First-principles data

## Ga2 In4 S1 Se5 (#156), +1.2% uniaxial strain along [1-100]
HSE06+D3 results
mean transverse strain: -0.312 %

## ordered Ti₀.₂₅Zr₀.₇₅SSe (#156), +1% uniaxial strain along [1-100]
HSE06+D3 results
mean transverse strain: -0.169 %

## CdHg3S4 (R3m), +1.6% uniaxial strain along [1-100]
r²SCAN results
mean transverse strain: -0.603 %

## As3 Ba2 Cu3 Sr1 (#155), -0.5% uniaxial strain along [11-20]
r²SCAN results
mean transverse strain: 0.112 %

## Ge1 Rh1 Sc1 (#189), +0.8% uniaxial strain along [11-20]
r²SCAN results
mean transverse strain: -0.242 %

## C3 Hf1 Si1 Ti3 (#160), +1% uniaxial strain along [0001]
r²SCAN results
mean transverse strain: -0.187 %

## Si1 Zr2 (#140), +1.2% uniaxial strain along [110]
r²SCAN results
mean transverse strain: -0.270 %

## Au1 Pd12 Sn3 (#123), -1% uniaxial strain along [001]
r²SCAN results
mean transverse strain: 0.426 %

## Al2 Ba1 O4 (#182), +2.4% uniaxial strain along [0001]
HSE results
mean transverse strain: -0.542 %

## RbMg4Sb3 (P4/mmm), +1% uniaxial strain along [001]
HSE results
mean transverse strain: -0.114 %

## Ga2Al2PAs3 (P3m1), +2% uniaxial strain along [0001]
HSE results
mean transverse strain: -0.331 %

## Al3 Hf2 Ru1 (#194), +2.4% uniaxial strain along [11-20]
r²SCAN results
mean transverse strain: -0.588 %